MgZnZr2Rh2 [Imma] by MACE-MPA-0 (machine-learned potential) -> energy of formation -0.5 eV/atom
Fe6Sn3SiGe2 [Immm] by GGA-PBEsol -> energy of formation 0.1 eV/atom
NaBaAgSnTe4 [I-4] by PET-OMAD-S (machine-learned potential) -> energy of formation -0.7 eV/atom
Zr3InB [Pm-3m] by optPBE-vdW -> energy of formation -0.4 eV/atom
Li9Bi2Sb [Immm] by GGA-PBEsol -> energy of formation -0.6 eV/atom
Ga2AlP3 [Cmc21] by GGA-PBEsol -> energy of formation -0.5 eV/atom
Hf3Rh6Zn2Ga [Immm] by PET-MAD-S 1.6 (machine-learned potential) -> energy of formation -0.9 eV/atom
Mg2Hf3Cu [P4/mmm] by r²SCAN -> energy of formation 0.1 eV/atom
SrRuCdH6 [R3m] by PET-OMat-S+D3(BJ) (machine-learned potential) -> energy of formation -0.3 eV/atom
Al2PSb [Cm] by PET-OMAD-S (machine-learned potential) -> energy of formation -0.3 eV/atom
TaMoSi2P2 [P4mm] by BEEF-vdW -> energy of formation -0.5 eV/atom
SnGe5Si2 [I-4] by GGA-PBEsol -> energy of formation 0.0 eV/atom
SnPbGe2CSi3 [Pm] by MACE-MPA-0 (machine-learned potential) (remark: doubtful: it relaxed to a cell whose proportions differ from the given one's by over 8%) -> energy of formation 0.3 eV/atom
TlLiCu2Br4 [I222] by HSE -> energy of formation -0.9 eV/atom
Zr6CdAg [Pm-3] by HSE -> energy of formation 0.0 eV/atom
V2W2C3 [Imm2] by HSE (remark: doubtful: it includes the strain energy of another functional's geometry) -> energy of formation -0.3 eV/atom
CuYGeS4 [I-4] by GGA-PBEsol -> energy of formation -0.9 eV/atom
InSiTe3 [P-31m] by r2SCAN+SOC (remark: doubtful: it includes the strain energy of another functional's geometry) -> energy of formation -0.3 eV/atom
MgTiIrZn [F-43m] by rVV10 -> energy of formation -0.4 eV/atom
ZrNiSi2 [P4/nmm] by r2SCAN-L -> energy of formation -0.6 eV/atom
LiPtH [P4/mmm] by BEEF-vdW -> energy of formation -0.3 eV/atom
lanthanum aluminium oxide [P6_3/mmc] by SevenNet-0 (machine-learned potential) -> energy of formation -3.1 eV/atom; vs experimental value: LaAlO3 (perovskite, R-3c): formation enthalpy -1801.6 kJ/mol (298 K)
HfZrMn4 [F-43m] by SevenNet-l3i5 (machine-learned potential) -> energy of formation -0.3 eV/atom
RuMnTe4 [P2/m] by N12 (remark: doubtful: it includes the strain energy of another functional's geometry) -> energy of formation -0.1 eV/atom
TiNbSi2As2 [P4mm] by GGA-PBEsol -> energy of formation -0.7 eV/atom
ZnGa2SnN4 [Pmm2] by PET-OMAD-S (machine-learned potential) -> energy of formation -0.3 eV/atom
BaLa2ZnO5 [I4/mcm] by r²SCAN -> energy of formation -3.1 eV/atom
Rb4K2Au4BrCl [Imm2] by PBEsol+D3 -> energy of formation -0.7 eV/atom
RuAl2 [I4/mmm] by HSE (remark: doubtful: it includes the strain energy of another functional's geometry) -> energy of formation -0.9 eV/atom
Sc6InGa2S3 [C2/m] by GGA-PBEsol -> energy of formation -1.3 eV/atom
SrPdAuSi2 [I-4m2] by r²SCAN -> energy of formation -0.6 eV/atom
Ta4Ni7Ir [C2/m] by GGA-PBEsol -> energy of formation -0.2 eV/atom